Cu1 Sn3 Ti5 [P6₃/mcm, #193] by r2SCAN meta-GGA -> volumetric mass density 6.82 g cm⁻³, E_compound − E_competing phases -17 meV atom⁻¹, cohesion energy 4.50 eV/atom, density of states at the Fermi energy 0.64 per eV per atom
C1 S32 Si15 [I4̄, #82] by B3LYP -> calculated band gap 4.55 eV
Nb5N6 [P63/mcm] by DFT (PBEsol) -> incompressibility 294 GPa
Cl6 Na1 Rb2 Y1 [Fm3̄m, #225] by r2SCAN meta-GGA -> volumetric mass density 2.73 g cm⁻³, E_compound − E_competing phases 13 meV atom⁻¹, cohesion energy 3.87 eV/atom
Al1 Li1 Se1 Te1 [Pna2₁, #33] by HSE06+D3 -> calculated band gap 3.60 eV
L21 Cu₂TiIn by r2SCAN meta-GGA -> volumetric mass density 8.08 g cm⁻³, E_compound − E_competing phases 3 meV atom⁻¹, cohesion energy 3.87 eV/atom, density of states at the Fermi energy 0.45 per eV per atom
ZnSiN2 [Pmc21], (010) surface by the study of adsorption in HSE06 (starting from r2SCAN's structures) -> E_ads of CO (HSE06) -0.40 eV
ScHf5N6 [C2/m], (131) surface by r2SCAN meta-GGA -> surface energy γ 1.67 J/m^2